DFT results

crystal & system & method & remark & result \\
\hline
Cu (111), bare & (1-ethyl-1,4-cyclohexadiene)(ethylbenzene)ruthenium adsorbed, 1.48 nm² surface unit cell & rev-vdW-DF2//r²SCAN+rVV10 & this method missed its lab check on desorption & energy of molecular adsorption, with negative values meaning bound -0.93 eV \\
a-Si$_{3}$N$_{4}$ with an areal density of 4.3 per nm² for NH$_{2}$ and 4.3 per nm² for NH & reaction N-H* + MoO2Cl2 → N-MoO2Cl* + HCl at a full inhibitor layer of octylphosphonic acid (bound by OctPO3H2 + NH2* → PC8H18O3* + NH3; 4.3 per nm²), in-plane cell area 1.16 nm², pressure of the gas 10 Pa & transition-state theory on optB88-vdW//r²SCAN+rVV10 & not checked against measurements; from a constrained structure, not a true saddle; its edge-sharing tetrahedra may be unusually reactive; one patch of a glass that a learned potential made; other bonds change too; the slab has a lower form; the true top may be higher; with estimated vibrations & log10 of the site-normalized net reaction rate in s⁻¹ at 250 °C, with competing channels neglected -15.4; log10 of the site-normalized net reaction rate in s⁻¹ at 400 °C, with competing channels neglected -12.0; log10 of the site-normalized net reaction rate in s⁻¹ at 550 °C, with competing channels neglected -9.8 \\
bare (100) face of TiN & reaction SiH3(NSi2H6) → SiH2(NSi2H6)* + H* at a full inhibitor layer of butanethiol (bound by BuSH → C4H9S* + ½ H2; 5.6 per nm²), less one molecule per cell,, 1.78 nm² surface unit cell & r²SCAN+rVV10 & the reference layer relaxed to a lower form & r‡(Si–H) for the reacting atoms 2.39 Å; r‡(Si–N) for the reacting atoms 2.83 Å; r‡(H–Ti) for the reacting atoms 1.91 Å \\
amorphous MoO$_{3}$ with 4.1 OH/nm² (model of the native oxide on Mo) & reaction O-H* + MoCl5 → O-MoCl4* + HCl at a full inhibitor layer of butylphosphonic acid (bound by BuPO3H2 + OH* → PC4H10O3* + H2O; 3.4 per nm²), less one molecule per cell,, 1.46 nm² surface unit cell & optB88-vdW//r²SCAN+rVV10 & not checked against measurements; includes a rearrangement of the surface; one patch of a glass that a learned potential made; the reference layer relaxed to a lower form & reaction energy including product desorption, relative to the separated reactants -0.18 eV \\
a-SiO$_{2}$ with a surface OH coverage of 4.1 per nm² & triisobutylaluminium adsorbed on a full inhibitor layer of (dimethylamino)trimethylsilane (bound by SiMe3(NMe2) + H* → SiC3H9* + C2H7N; 2.8 per nm²), less one molecule per cell,, in-plane cell area 1.45 nm², pressure of the gas 10 Pa & transition-state theory on ωB97M-V//r²SCAN+rVV10 & not checked against measurements; one patch of a glass that a learned potential made; the slab has a lower form; with estimated vibrations & log10(θ) at adsorption-desorption equilibrium for the intact molecule, 250 °C, reactions ignored -5.4 \\
amorphous HfO2 with 6.7 OH per nm² & reaction O-H* + SiCl4 → O-SiCl3* + HCl, 1.19 nm² cell, gas at 10 Pa & transition-state theory on ωB97M-V//r²SCAN+rVV10 & r2SCAN+rVV10 missed its lab check on sticking probabilities; a lower path may exist; an adduct forms first, over the path's highest saddle; one patch of a glass that a learned potential made; the saddle may be that of another motion & Arrhenius activation energy of the reaction from the adsorbed state at 250 °C 0.80 eV; log10 of the forward rate constant from the adsorbed state (s⁻¹) at 250 °C 6.5; lg(k$_{rev}$/s⁻¹), T = 250 °C 6.0; log10 of the reactive sticking probability at 250 °C -2.6 \\
Mo (110), bare & reaction Si(OH)(OtBu)3 → Si(OH)(OtBu)2* + OtBu* (Si(OH)(OtBu)3 = tris(tert-butoxy)(hydroxy)silane) at a full inhibitor layer of aniline (bound by aniline → C6H6N* + ½ H2; 2.6 per nm²), less one molecule per cell,, in-plane cell area 1.54 nm², pressure of the gas 10 Pa & transition-state theory on rev-vdW-DF2//r²SCAN+rVV10 & not checked against measurements; with estimated vibrations & log10 of the forward rate constant from the adsorbed state (s⁻¹) at 250 °C -12.2 \\
W (110), bare & MoF6 adsorbed on a full inhibitor layer of butanal (bound by butanal → C4H7O* + ½ H2; 4.0 per nm²), 1.48 nm² surface unit cell & r²SCAN+rVV10 & not checked against measurements; the adsorbed precursor is ionized, so this holds only at about one per cell & energy of molecular adsorption, with negative values meaning bound -1.17 eV \\
Ru(0001) surface covered by a quarter monolayer of oxygen on hcp sites in a (2×2) pattern & bis(ethylcyclopentadienyl)ruthenium adsorbed on a full inhibitor layer of (dimethylamino)trimethylsilane (bound by SiMe3(NMe2) → SiC3H9* + C2H6N*; 1.1 per nm²), 1.76 nm² surface unit cell & transition-state theory on rev-vdW-DF2//r²SCAN+rVV10 & not checked against measurements; with estimated vibrations & activation energy of non-dissociative desorption at 250 °C (Arrhenius) 0.72 eV; decadic logarithm of the molecular desorption rate constant in s⁻¹ at 150 °C 9.7; decadic logarithm of the molecular desorption rate constant in s⁻¹ at 250 °C 11.3; decadic logarithm of the molecular desorption rate constant in s⁻¹ at 350 °C 12.4 \\
amorphous TiO$_{2}$ (4.1 OH/nm²) after the reaction Mo(C$_{6}$H$_{6}$)$_{2}$ → Mo(C$_{6}$H$_{6}$)* + C$_{6}$H$_{6}$ & reaction Mo(C6H6)* + H2 → MoH(C6H6·H)*, 1.46 nm² surface unit cell & r²SCAN+rVV10 & one patch of a glass that a learned potential made; the precursor's own reaction is doubtful; the reference surface relaxed to a lower form & H–C separation at the saddle point for the bond that forms 1.34 Å; Mo–H separation at the saddle point for the bond that forms 1.75 Å; interatomic H–H distance at the TS for a bond that breaks 2.07 Å; lower bound on the imaginary frequency of the transition state 84 cm-1 \\
a-WO$_{3}$ with 4.1 OH/nm² (W native oxide model) & reaction O-H* + Ru(EtCp)(dmpd) → O-Ru(dmpd)* + EtCpH (Ru(EtCp)(dmpd) = (2,4-dimethylpentadienyl)(ethylcyclopentadienyl)ruthenium), 1.46 nm² surface unit cell & optB88-vdW//r²SCAN+rVV10 & not checked against measurements; one patch of a glass that a learned potential made & energy change of reaction from isolated reactants to adsorbed products -0.77 eV; reaction energy including product desorption, relative to the separated reactants 0.04 eV; gaseous product desorption energy 0.81 eV \\
OH-terminated disordered RuO$_{2}$ layer on Ru(0001) at 3.8 OH/nm², modelling native ruthenium oxide & reaction [C4H12NSi]* + Ru(EtCp)2 → EtCp* + [C4H12NSi]Ru(EtCp)* (Ru(EtCp)2 = bis(ethylcyclopentadienyl)ruthenium) at a full inhibitor layer of bis(dimethylamino)dimethylsilane (bound by SiMe2(NMe2)2 + H* → SiC4H12N* + C2H7N; 1.9 per nm²), less one molecule per cell,, 1.57 nm² surface unit cell & rev-vdW-DF2//r²SCAN+rVV10 & not checked against measurements; a structure isn't fully relaxed; from a constrained structure, not a true saddle; its electronic state is in doubt; one patch of a glass that a learned potential made & apparent barrier (transition state vs. separated reactants) 4.22 eV; E$_{a}$ from the adsorbed state 5.05 eV \\